{"compound": "wurtzite beryllium telluride", "space_group": "#186", "method": "GW (G₀W₀@PBE)", "calculated minimum direct energy gap [eV]": 3.816, "experiment": "BeTe (F-43m): smallest direct gap 4.1 eV (298 K)"}
{"compound": "Br2 I2 Mg1 Zn1", "space_group": "#25", "method": "vdW-DF-cx", "calculated minimum direct energy gap [eV]": 2.486}
{"compound": "lead monoselenide (PbSe)", "space_group": "#63", "system": "-1.2% uniaxial strain along [100]", "method": "rev-vdW-DF2", "calculated minimum direct energy gap [eV]": 0.704, "experiment": "unstrained PbSe (rocksalt, Fm-3m): smallest direct gap 0.29 eV (300 K, direct)"}
{"compound": "O1 Pt1 S1", "space_group": "#160", "system": "on the lattice of NiSO", "method": "TASK", "calculated minimum direct energy gap [eV]": 1.127}
{"compound": "Ag1 H8 Li3 N4", "space_group": "#82", "system": "+3% biaxial strain in the (001) plane", "method": "HSE06@PBE", "calculated minimum direct energy gap [eV]": 3.509}
{"compound": "ZrHfO4", "space_group": "I-4m2", "system": "+1.5% biaxial strain in the (001) plane", "method": "HSE06@PBE", "calculated minimum direct energy gap [eV]": 6.153}
{"compound": "Cd2ZnS2Se", "space_group": "P3m1", "system": "+0.75% biaxial strain in the (0001) plane", "method": "HSE06@PBE", "calculated minimum direct energy gap [eV]": 1.614}
{"compound": "Al1 Ga1 N2", "space_group": "#156", "method": "r2SCAN meta-GGA", "calculated minimum direct energy gap [eV]": 2.919}